Simulation summary

formula & space group & system & method & DOS within ~0.4 eV of E$_{F}$ [states/eV per atom] & E$_{strained}$ − E$_{unstrained}$ [meV/atom] & uniaxial normal stress (compression negative) [GPa] \\
\hline
NbCu$_{2}$CoAl$_{2}$ & Pmma, #51 & uniaxial [010] strain of -2% & LDA & 0.527 & 1.307 & -1.924 \\